DFT results

crystal; case; theory; remark; initial-state contribution to the O 1s binding energy shift from the average over O atoms in the defect-free film [eV]; initial-state contribution to the O 1s binding energy shift, referenced to the same atom with no defect present [eV]
amorphous InGaZnO4; "O atom (bonded to 3 In and 1 Zn; 3.69 Å from the defect) at interstitial H (charge -1; as a hydroxyl; nearest metals Ga at 2.4 Å, Zn at 2.6 Å, In at 2.8 Å, Ga at 3.1 Å and Zn at 3.3 Å)"; r2SCAN; "not checked against measurements; a learned potential made the glass; metals trap two of the electrons, and in HSE06 such forms are almost never as stable as charge +1; includes a lasting rearrangement of the glass; without the cell's charged background, about 0.2 eV higher per unit of positive charge; with the core hole its sign may differ"; 0.39; -0.02